Computed values

Hg2Cd5S4Se3 in R3m was studied in PET-OMAD-S (machine-learned potential) (remark: without LO-TO splitting), where its maximum zone-center phonon frequency (no LO-TO splitting) equals 282 cm-1.
LaLi3Al2 in P6/mmm was studied in PET-MAD-S 1.6 (machine-learned potential) (remark: without LO-TO splitting), where its maximum zone-center phonon frequency (no LO-TO splitting) equals 449 cm-1.
Within DFT (PBEsol), Na2ZnSnCl6 in R3 (remark: without LO-TO splitting) is found to have a maximum zone-center phonon frequency (no LO-TO splitting) of 258 cm-1.
Within PET-OMat-S (machine-learned potential), MnSi2 in Fm-3m (remark: without LO-TO splitting) is found to have a maximum zone-center phonon frequency (no LO-TO splitting) of 316 cm-1.
IrPtNi2Si5 in Imm2 was studied in SevenNet-l3i5 (machine-learned potential) (remark: without LO-TO splitting), where its maximum zone-center phonon frequency (no LO-TO splitting) equals 403 cm-1.
Within rigid-ion Morse (force field), Sr3NiO4 in R-3c (remark: without LO-TO splitting) is found to have a maximum zone-center phonon frequency (no LO-TO splitting) of 657 cm-1.
Within SevenNet-0 (machine-learned potential), Fe7Ir in I4/mmm (remark: without LO-TO splitting) is found to have a maximum zone-center phonon frequency (no LO-TO splitting) of 227 cm-1.
La2PdMgSb2O2 in P-4m2 was studied in MACE-MPA-0 (machine-learned potential) (remark: without LO-TO splitting), where its maximum zone-center phonon frequency (no LO-TO splitting) equals 383 cm-1.
C10H14FeN4O12 in P-1 was studied in r2SCAN+rVV10 (remark: without LO-TO splitting), where its maximum zone-center phonon frequency (no LO-TO splitting) equals 3671 cm-1.
Fr4ZnP2 in R-3m was studied in DFT (PBEsol) (remark: without LO-TO splitting), where its maximum zone-center phonon frequency (no LO-TO splitting) equals 405 cm-1.
Within PET-OMat-S (machine-learned potential), CrMo7 in P4/mmm (remark: without LO-TO splitting) is found to have a maximum zone-center phonon frequency (no LO-TO splitting) of 259 cm-1.
Within MACE-MPA-0 (machine-learned potential), BaSr2CaMg4Co4Sn8 in I4/mmm (remark: without LO-TO splitting) is found to have a maximum zone-center phonon frequency (no LO-TO splitting) of 318 cm-1.
Within DFT (PBEsol), CuHg2InS4 in Pmn2_1 (remark: without LO-TO splitting) is found to have a maximum zone-center phonon frequency (no LO-TO splitting) of 315 cm-1.
GeSn6C in R3m was studied in MACE-MPA-0 (machine-learned potential) (remark: without LO-TO splitting), where its maximum zone-center phonon frequency (no LO-TO splitting) equals 423 cm-1.
Within PET-OMat-S+D3(BJ) (machine-learned potential), C10H6N2O4 in P-1 (at 1.5 GPa) (remark: without LO-TO splitting) is found to have a maximum zone-center phonon frequency (no LO-TO splitting) of 3215 cm-1.
SrAg2Al2 in P4/nmm was studied in HSEsol (remark: without LO-TO splitting), where its maximum zone-center phonon frequency (no LO-TO splitting) equals 252 cm-1.